HfO2(-111) (monoclinic, hydroxylated, 2.3 terminal OH nm⁻² + 2.3 bridging OH nm⁻²), intact adsorbed pyridine, at a coverage of 0.76/nm² by r²SCAN on r²SCAN+rVV10 geometries => shift of the vacuum level by the adsorbate (relative to the adsorbate-free surface) -0.95 eV
clean (0001) face of Al2O3 in the alpha phase, adsorbed atomic O, at a coverage of 0.73/nm² by r²SCAN on r²SCAN+rVV10 geometries => shift of the vacuum level by the adsorbate (relative to the adsorbate-free surface) 0.13 eV
(101) surface of α-cristobalite SiO2 with a single-silanol density of 4.9 nm⁻², adsorbed product of the step O-H* + Mo(NtBu)2(NMe2)2 → O-Mo(NtBu)2(NMe2)* + HNMe2, at a coverage of 0.61/nm² by r²SCAN on r²SCAN+rVV10 geometries (remark: the product may have lower forms) => shift of the vacuum level by the adsorbate (relative to the adsorbate-free surface) -0.70 eV
(2×1)-reconstructed Si(100) surface with one Si–OH and one Si–H per dimer, all Si–OH on the same side of the row, adsorbed product of the step O-H* + MoO2Cl2 → O-MoO2Cl* + HCl, at a coverage of 0.85/nm² by r²SCAN on r²SCAN+rVV10 geometries (remark: the product may have lower forms) => shift of the vacuum level by the adsorbate (relative to the adsorbate-free surface) 0.42 eV
amorphous InGaZnO4 with 6.9 OH per nm², reacted MoF6 (turned into F6MoO (with O from the slab, on In and Zn)), coverage 0.86 per nm² by r²SCAN on r²SCAN+rVV10 geometries (remark: one small patch, and a learned potential made the glass; the surface is metastable, as it has a lower form; other products may be lower) => shift of the vacuum level by the adsorbate (relative to the adsorbate-free surface) 0.76 eV
β-Si3N4(0001) (6.0 NH2/nm², 6.0 NH/nm²), adsorbed product of the step Hf-N-H* + SiH2Cl2 → Hf-N-SiH2Cl* + HCl (earlier: HfCl4 binds at N-H and loses Cl as HCl, then NH3 replaces the grafted group's Cl with NH2, releasing HCl (three times)), at a coverage of 0.67/nm² by r²SCAN on r²SCAN+rVV10 geometries (remark: the product may have lower forms) => shift of the vacuum level by the adsorbate (relative to the adsorbate-free surface) 1.48 eV